Q: What does Boltzmann equation in r²SCAN, with Tl's mass set to 23 give for Na3TlO2 in Pnma (temperature: 300, mass of: Tl, mass: 23.0)?
A: The relative coherence contribution to the lattice thermal conductivity at 300 K (BTE, r2SCAN, one element's mass changed) is 9.36 %, the four-phonon contribution to the total scattering rate of heat-carrying phonons at 300 K with one element's mass modified (BTE, r2SCAN) is 8.0 %, the mean free path above which phonons carry half of the heat at 300 K (Boltzmann transport equation, r²SCAN, altered mass for one element) is 21.6 nm, the κL along a at 300 K (BTE, r2SCAN, one element's mass modified) is 4.65 W/(m K), the κL along b at 300 K (r2SCAN, phonon BTE, modified mass for one element) is 4.75 W/(m K) and the κL along c at 300 K (r2SCAN BTE, mass of one atomic species changed) is 4.02 W/(m K).

Task: estimate the r²SCAN, harmonic result for CoMn₂B₂ in P4/mbm, no. 127.
Answer: lowest zone-center optical phonon frequency from r2SCAN (imaginary modes shown as negative) 217 cm^-1, highest Γ-point phonon frequency without LO-TO splitting (r2SCAN) 731 cm^-1, lowest phonon frequency at cell-doubling wave vectors from r2SCAN (negative values denote imaginary modes) 138 cm^-1, r2SCAN imaginary soft-mode frequency (most negative value, 0 if none) 0 cm^-1, maximum phonon frequency (r2SCAN) 731 cm^-1 and average phonon frequency (r2SCAN) 365 cm^-1

Q: What does Meep, on r²SCAN with the gap of HSE06 give for Er7FeI12 in R-3?
A: The polarization extinction ratio (PER) of the wire grid at 248 nm is 18.1 dB and the 248 nm transmittance as a wire-grid polarizer is 54 %.

Q: What does r2SCAN give for Al₂ZrMg in P4/mmm, no. 123?
A: The shear modulus of elasticity is 75 GPa and the elastic modulus (E) is 178 GPa.

Q: What does r2SCAN give for TaTe5 in Cmcm?
A: The ratio of the two largest principal plasma energies (smaller/larger) is 0.81, the flat-surface absorptance averaged over the solar spectrum is 47 %, the visible light transmittance of a film 10 nm thick is 31 %, the plasmonic quality factor −ε1/ε2 at 633 nm is 0.00, the reflectance at 633 nm is 52 % and the polarization-dependent reflectance difference (633 nm) is 30 points.

Q: What does r2SCAN give for distrontium germanide in Fm-3m, no. 225?
A: The highest AO figure of merit for longitudinal acoustic waves is 66.87 10⁻¹⁵ s³/kg, the Brillouin figure (n⁷p²/ρv)_max is 1785.6 10⁻⁹ m² s/kg, the dn_avg/dP is -6.88 10⁻³ per GPa and the maximum stress-optic coefficient is 62.79 per TPa.

Task: estimate the r2SCAN result for Zr₃GeC in Cmcm, no. 63.
Answer: bulk modulus B 153 GPa

Task: estimate the r2SCAN result for the (201) surface of Ho₄BS₃ in Cmmm, no. 65.
Answer: work function 2.92 eV